* the reaction Ru(C6H6)(chd)* → Ru(cyclo[CCHCHCHCHCH])(chd)* + H* on Al-terminated RuAl(100) precovered with 6.2 CH3 per nm², 1.61 nm² cell, chd: 1,3-cyclohexadiene: harmonic transition-state theory on optB88-vdW//rev-vdW-DF2 (remark: the same calculation in rev-vdW-DF2 missed its lab check on clean surfaces' barriers; the barrier may be too high, as the path starts above the reactants' lowest state; may be too fast, as any rise to the separated fragments isn't counted) log10 of the forward rate constant in s⁻¹ (200 °C) -10.2, log10 of the forward rate constant in s⁻¹ (300 °C) -6.3, log10 of the forward rate constant in s⁻¹ (400 °C) -3.5, log10 of the reaction probability per collision from the gas (300 °C, if the layer doesn't block it) -15.7
* 4H-carborundum, Be_Si-Ge_Si pair, 4H polytype, charge -1, spin 1/2, on the hexagonal site of Si and the hexagonal site of Si, about C1 symmetry, nucleus: Ge with 4 C at 1.94 to 1.98 Å, part of the defect, 4.84 Å from the atom with the most spin: HSE06 hybrid DFT quadrupole coupling eQVzz/h of ⁷³Ge 11.7 MHz, field-gradient asymmetry η 0.77, net spin on the atom (in its Voronoi cell) 0.011 electrons, net p spin on the atom (in its PAW sphere) 0.010 electrons, net d spin on the atom (in its PAW sphere) 0.003 electrons
* bare Mo(110), O atom (bonded to C; one of 3 alike) of intact adsorbed Cr(CO)6, coverage 0.89 per nm²: r2SCAN ΔSCF on r2SCAN+rVV10 geometries (remark: not checked against measurements) initial-state part of the O 1s shift (relative to O bonded to C in gaseous Cr(CO)6, after adding the adsorbate-free surface's work function) -0.24 eV
* dimerized Si₀.₅Ge₀.₅(100)-(2×1) with all dimer atoms singly capped by chlorine, etch step (*Si)GeCl3 → *SiCl + GeCl2(g) (GeCl2 leaving; once the site has reacted with 2 Cl2), at the Ge that starts bonded to Cl at 2.18, Cl at 2.18, Cl at 2.20, Cl at 2.77 and Si at 2.53 Å, whose 2.18 Å bond breaks, whose 2.53 Å bond breaks, 1.22 nm² cell: rev-vdW-DF2//r2SCAN+rVV10 (remark: r2SCAN+rVV10 missed its lab check on barriers; a lower path may exist; includes the strain of a crowded layer; one random arrangement of the alloy) activation barrier 0.28 eV
* the aqueous cleavage of the In-As bond of In(OH)2(H2O)-AsH2 (a cluster model of InAs) by HF2⁻, 3 further explicit waters, etchant at 1 mol/L, a path on which the metal first binds the new group: ωB97M-V/SMD//B3LYP-D4 (remark: this method missed its lab check; includes the metal's uptake of water; the metal may hold too few waters) electronic energy of the first intermediate relative to the separated reactants (with the bond whole and a new group other than water on the metal) -110.4 kJ/mol, electronic energy of the third transition state relative to the separated reactants (In-F forms) -27.5 kJ/mol
* SiH₃Cl(ads) → SiH₃(ads) + Cl(ads) on Ni-terminated δ-Ni₂Si(100) (axes b < a < c), Si-precovered at 13.4 nm⁻², supercell area of 1.05 nm²: rev-vdW-DF2 (remark: this method missed its lab check on clean surfaces' barriers) activation barrier from the adsorbed reactant 0.55 eV, energy of the transition state relative to the gas-phase reactant 0.17 eV
* In-Ga-Zn oxide (amorphous, 1:2:1 metal atomic ratio), Ga atom (neighbours O at 1.91, 1.95, 2.00 and 2.06 Å; H at 1.67 Å; nearest metal Zn at 2.90 Å; 1.67 Å from the defect) at an O vacancy holding two H (charge +2; as one H on metal and a hydroxyl; the missing O was bonded to 1 In, 1 Ga and 1 Zn; nearest metals Zn at 1.9 Å, Ga at 2.1 Å, In at 2.9 Å, Ga at 3.3 Å and Ga at 3.3 Å): LAK on r2SCAN geometries (remark: such values missed their lab check; a learned potential made the glass) quadrupole coupling C_Q of ⁷¹Ga -9.4 MHz, field-gradient asymmetry η 0.46
* isolated Cr adatom on a 1T-SnS₂ monolayer: rev-vdW-DF2 (remark: the same calculation in r2SCAN+rVV10 missed its lab check on barriers; a closer site of lower spin may have been missed; the program warned about an electronic state) hopping diffusion barrier in the easiest direction 1.291 eV
* S substituting for Ni at the Σ7 (321)[-111] symmetric tilt grain boundary in CsCl-type NiAl, substituting for Ni on the boundary plane, one solute atom per 0.92 nm²: r2SCAN meta-GGA (remark: not checked against measurements; the solute relaxes over 1 Å off that site) segregation energy from a substitutional site in bulk NiAl (negative if bound) -1.62 eV
* α-cristobalite SiO2(101) with 4.9 single silanols per nm², etch step (*CH2)Si(CH3)3 + HF(g) + NH3(g) → *CH3 + NH3(g) + SiF(CH3)3(g) (HF breaking the last Si-C back bond, with NH3 as the proton's relay), 1.63 nm² cell: rev-vdW-DF2//r2SCAN+rVV10 (remark: r2SCAN+rVV10 missed its lab check on barriers; a barrierless path may exist; the saddle covers only part of the step) activation barrier (from the adsorbed state) 1.95 eV, transition-state energy (relative to the separated reactants) 0.36 eV, reverse barrier (from the adsorbed products) 2.50 eV
* β-gallium sesquioxide (C2/m), Mg_Ga-Gaᵢ pair, charge +1, spin 1/2, on the Ga site with 6 O at a mean 2.00 Å, about C1 symmetry, nucleus: O with 4 Ga at 1.90 to 2.11 Å, 1.91 Å from the atom with the most spin: HSE06 hybrid DFT (remark: this charge is never the stable one) net p spin on the atom (in its PAW sphere) 0.046 electrons
* a-GaZnO (Ga:Zn = 1:1), Zn atom (neighbours O at 1.89, 1.92, 2.06 and 2.48 Å; nearest metal Ga at 2.90 Å; 3.07 Å from the defect) at an O vacancy (charge +2; the missing O was bonded to 1 Ga and 3 Zn; nearest metals Ga at 2.2 Å, Zn at 2.7 Å, Zn at 2.8 Å, Zn at 2.8 Å and Zn at 3.1 Å): r2SCAN meta-GGA (remark: not checked against measurements; a learned potential made the glass; includes a lasting rearrangement of the glass; without the cell's charged background, about 0.2 eV higher per unit of positive charge; with the core hole its sign may differ) initial-state Zn 1s binding-energy shift (relative to its element's mean in the defect-free film) 0.62 eV, initial-state Zn 1s binding-energy shift (relative to the same atom without the defect) 0.59 eV
* bare Ir(111), recoil ejection of Ir from the surface, kick along the outward normal to the Ir atom, which has 9 Ir-Ir bonds to the surface and is outermost, 0.76 nm² cell at 0 K, one trajectory after a recoil of 9.783 eV: r2SCAN molecular dynamics force pulling the Ir back (at 190.19 fs) 0.86 eV/Å, force pulling the Ir back (at 250.19 fs) 0.37 eV/Å
* oxygen vacancy with 2 incorporated hydrogen atoms near the interface of monoclinic HfO₂(001) on amorphous SiO₂, d = 5.9 Å from interface 1 into m-HfO₂: HSE06 hybrid DFT (remark: one site in one model; a metastable level; an unsure charge correction; its depth differs with its charge; this method missed its lab check) transition level above valence band of monoclinic HfO2 (-3/-4) 5.59 eV
* a-InZnO (In:Zn = 1:3), O atom (bonded to 3 In and 1 Zn; 3.28 Å from the defect) at an O vacancy holding two H (charge 0; as two H on metals; the missing O was bonded to 4 Zn; nearest metals Zn at 1.7 Å, Zn at 2.0 Å, Zn at 2.5 Å, Zn at 3.1 Å and Zn at 3.4 Å): r2SCAN meta-GGA (remark: not checked against measurements; a learned potential made the glass; includes a lasting rearrangement of the glass; with the core hole its sign may differ) initial-state O 1s binding-energy shift (relative to its element's mean in the defect-free film) 0.20 eV, initial-state O 1s binding-energy shift (relative to the same atom without the defect) 0.05 eV
* hydroxylated cubic bixbyite Y₂O₃(111) with 3.1 bridging OH groups per nm², reaction O-H* + AlMe3 → O-AlMe2* + CH4 (first ligand exchange), 1.94 nm² supercell: HSE06-D3(BJ)//r2SCAN+rVV10 (remark: not checked against measurements) adsorption energy before reaction (negative if bound) -2.93 eV, reaction energy (from the separated reactants to the separated products) -2.08 eV, reaction energy (from the separated reactants to the separated products, at the best site found) -2.90 eV, reaction energy (from the separated reactants to the adsorbed products, before desorption) -2.30 eV, desorption energy of the gaseous product 0.22 eV
* corundum (aluminum(III) oxide), C_O-Si_Al pair, charge 0, spin 1/2, about C1 symmetry, nucleus: Al with 5 O at 1.86 to 2.04 Å and 1 C at 2.00 Å, 2.0 Å from the atom with the most spin: PBEsol on HSE06 geometries (remark: the isotropic part lacks core polarization) isotropic ²⁷Al hyperfine coupling a 32.9 MHz, axial ²⁷Al hyperfine coupling b (A∥ = a + 2b) 4.73 MHz
* Cl replacing Cu at the metastable configuration of the θ-CuAl₂ Σ5 (310)[001] symmetric tilt GB, areal solute density 1/0.91 nm⁻²: DFT (PBEsol) (remark: not checked against measurements; a lower structure may exist; may depend strongly on the coverage; the solute relaxes over 1 Å off that site) segregation energy from its most stable form, off the lattice sites beside an empty Cu site, in bulk CuAl2 (negative if bound) (most stable site) -1.74 eV
* bare AlN(10-10), ordered monolayer of the amine C8H19N (R-NH2 → RNH2*, R = octyl): rev-vdW-DF2 (remark: not checked against measurements; a small difference, which magnifies errors; at one density or more, protons moved, so the layer isn't quite the equation's product) reaction energy per added molecule (on going from 2.59 to 3.24 per nm², negative if favourable) -3.0 eV, reaction energy per added molecule (on going from 3.24 to 4.32 per nm², negative if favourable) -2.8 eV
* HfO2 (Pca21), Ti on Hf's site next to Zr on Hf's site, charge -1, spin 1/2, about C1 symmetry, nucleus: Zr with 7 O at 2.04 to 2.30 Å, part of the defect, 3.73 Å from the atom with the most spin: PBEsol on HSE06 geometries (remark: the electron may be partly the host's own) net spin on the atom (in its Voronoi cell) 0.021 electrons
* BF₃ adsorbed on a bare GaN(101̄0) slab, adsorbed without dissociation, 1.01/nm²: HSE06-D3//r2SCAN+rVV10 (remark: not checked against measurements; partly dissociated, with a bond stretched by over 18%) adsorption energy (negative if bound) -2.09 eV
* outward diffusion of C at the N-terminated ε-TaN(101̄1) surface, 1.2 × 10¹⁴ C atoms/cm², migration from the most favorable site 2.15–4.3 Å deep to the most favorable one no deeper than 2.15 Å: r2SCAN+rVV10 on rescaled rev-vdW-DF2 geometries (remark: not checked against measurements; metastable, as a structure with a displaced host atom lies lower; the saddle leads to a state with a displaced host atom; not the effective barrier, as the route passes a lower minimum that would trap the atom) energy of the saddle point relative to the starting site (without zero-point energy) 0.08 eV
* [CH3][N]1[SiH]2[N]([CH3])[C]12[CH3] adsorbed on Ni/Si-terminated NiSi(010) (axes b < a < c): detailed balance with unit sticking on r2SCAN+rVV10//rev-vdW-DF2 (remark: the same calculation in rev-vdW-DF2 missed its lab check on binding energies; a pose with a barely broken bond is lower; some starts fell apart, so it may be short-lived) log10 of the desorption rate constant in s⁻¹ (200 °C) -18.2, log10 of the desorption rate constant in s⁻¹ (300 °C) -11.3, log10 of the desorption rate constant in s⁻¹ (400 °C) -6.5
* Mg-substituted polar orthorhombic Hf₀.₅Zr₀.₅O₂ with Mg on 6.25% of cation sites and 3.12% of the O sites vacant to compensate it, (001) thin film, in-plane biaxial strain -2%, one Hf₁₅Zr₁₅Mg₂O₆₂ quasirandom supercell, homogeneous ferroelectric switching with the path passing through the tetragonal polymorph: r2SCAN meta-GGA (remark: the same calculation in r2SCAN+rVV10 missed its lab check; real films switch at far lower fields) intrinsic coercive field from the path's steepest slope (forward) 8.5 MV/cm, intrinsic coercive field from the path's steepest slope (backward) 7.8 MV/cm
* a-InGaZnO₄ (low density, 5.24 g/cc), In atom (neighbours O at 2.08, 2.08 and 2.20 Å; nearest metal Zn at 3.04 Å; 4.01 Å from the defect) with the most spin in its sphere at an O vacancy holding one H (charge 0; as H on metal; the missing O was bonded to 2 Ga and 1 Zn; nearest metals Zn at 1.8 Å, Ga at 2.0 Å, Ga at 2.8 Å, Ga at 3.7 Å and Ga at 4.0 Å): LAK on r2SCAN geometries (remark: a learned potential made the glass; this form is never the stable one in HSE06) net s spin on the atom (in its PAW sphere) 0.207 electrons, net p spin on the atom (in its PAW sphere) 0.088 electrons, net d spin on the atom (in its PAW sphere) -0.007 electrons
* Ru-site Pd in amorphous Ru₅₀Ti₅₀, site average: RPBE on r2SCAN geometries (remark: the same calculation in r2SCAN missed its lab check; a learned potential made the glass; sites were chosen for an easy hop of the host's atom) activation energy of the vacancy hop relative to Ru's own (barrier difference less binding) -0.33 eV
* an antiparallel bilayer of MgCl2 on GaS sliding from AbbA BaC to AbbA CbA stacking, sites lettered from the bottom, anions in capitals, strained to a common lattice: r2SCAN+rVV10 (remark: not checked against measurements) sliding barrier (out of AbbA BaC stacking) 11.31 meV per unit cell, sliding barrier per area (out of AbbA BaC stacking) 1.014 meV/Å², sliding barrier (out of AbbA CbA stacking) 9.80 meV per unit cell
* product complex of the gas-phase ligand exchange Hf(N(CH3)2)4 + SiH2I2 → Hf(N(CH3)2)3I + SiH2IN(CH3)2, total electron spin 0: PW6B95-D3(BJ)//ωB97X-D3(BJ) (remark: not checked against measurements) enthalpy at 298 K relative to the separated reactants -151.6 kJ/mol
* amorphous In-Ga oxide (In:Ga = 2:1), In atom (bonded to 5 O; 3.17 Å from the defect) at an O vacancy (charge 0; the missing O was bonded to 2 In and 1 Ga; nearest metals Ga at 1.5 Å, In at 1.9 Å, In at 2.4 Å, In at 3.2 Å and Ga at 3.3 Å): r2SCAN meta-GGA (remark: not checked against measurements; a learned potential made the glass; with the core hole its sign may differ) initial-state In 1s binding-energy shift (relative to its element's mean in the defect-free film) 0.28 eV, initial-state In 1s binding-energy shift (relative to the same atom without the defect) 0.02 eV
* reaction HfCp2(NH)* → HfCp2* + NH* on Hf/N-terminated HfN(100): harmonic transition-state theory on rev-vdW-DF2 (remark: this method missed its lab check on barriers; an adsorbate's ring lies on the surface, and has nearly left its metal; the barrier may be far too high, as the path may not begin at the reactant's lowest pose) log10 of the forward rate constant in s⁻¹ (200 °C) -10.4, log10 of the forward rate constant in s⁻¹ (300 °C) -6.3, log10 of the forward rate constant in s⁻¹ (400 °C) -3.5
* Ru-site Y in amorphous Ru₃₇Ta₃₇N₂₆, site average: RPBE on r2SCAN geometries (remark: not checked against measurements; a learned potential made the glass; only 2 sites gave a value) substitution energy (against bulk Y and bulk Ru) 0.60 eV
* a free-standing (111) film of 5 cation layers cut from monoclinic (P21/c) Hf0.5Zr0.5O2, Hf and Zr in alternate planes, with 4 × (O replaced by 2 F) on each face per 49 Å² cell: one-shot HSE06 on r2SCAN+rVV10 orbitals and geometries (remark: not checked against measurements; the k-mesh can miss a band edge) ionisation energy (mean of both faces) 10.64 eV, electron affinity (mean of both faces) 5.03 eV